With r2SCAN+SOC, we obtain for BaAgZn2 [No. 166] a DOS within ~0.4 eV of EF of 0.639 states/eV per atom. With HSE12s, we obtain for In substituting for Ga (next to 6 Ga, 6 Pd and 1 Pt) in PtPd3Ga4 [R3] (1 in 16) a DOS within ~0.4 eV of EF of 0.222 states/eV per atom. With HSE06+D3(BJ), we obtain for Sc substituting for Ta (next to 1 S and 5 Se) in TaWSSe3 [Cm] (1 in 4) a DOS within ~0.4 eV of EF of 0.140 states/eV per atom. With HSEsol, we obtain for LaPt3B [No. 99] a DOS within ~0.4 eV of EF of 0.117 states/eV per atom, a Hill shear modulus of 70.37 GPa, a Hill-averaged Young's modulus of 188.1 GPa, an elastic tensor component C11 of 273.1 GPa, an elastic tensor component C12 of 162.9 GPa and an elastic tensor component C13 of 143.8 GPa.